Simulation summary

r2SCAN with HSE06 band edges run on LiBO2 (I-42d), Be on B's site finished: number of unpaired electrons (q = +1) = 0.00, number of unpaired electrons (q = 0) = 1, number of unpaired electrons (q = -1) = 0.00
DD-RSH-CAM run on luzonite-type In0.25Ga0.75P, Mg(In) defect finished: (0/−1) thermodynamic transition level above the valence band edge = 0.06 eV, (0/−1) thermodynamic transition level below the conduction band edge = 2.09 eV